Computed values

compound & system & functional & remark & result \\
\hline
(101)-oriented alpha-cristobalite SiO$_2$ with 4.9 Q3 Si-OH surface sites per nm² & band of the O-H stretch of hydrogen-bonded OH bonded to Si (the lower in wavenumber of 2 such; one mode per cell) at the reacting site before the step O-Hf(C5H5)(NMe2)2* → O-HfH(C5H5)(NMe2)* + MeN=CH2 (earlier: HfCp(NMe2)3 binds at O-H and loses NMe2 as HNMe2), cell area 1.6 nm² & rev-vdW-DF2 & - & mean internuclear distance r of the bonds taking part in the stretch 1.041 Å \\
Si(001)-(2×1):H surface (termination intact outside the sites involved) & band of the Ge-H stretch of GeH bonded to Ge and two Si (one mode per cell) at the reacting site after the step AsH3(g) → AsH2* + H* (at the two atoms of one dimer (bare Ge and bare Ge)), cell area 2.4 nm² & r²SCAN+rVV10 & the product may have lower forms & mean internuclear distance r of the bonds taking part in the stretch 1.540 Å; longitudinal interatomic force constant (Cartesian IFC) of the bond 15.0 eV/Å² \\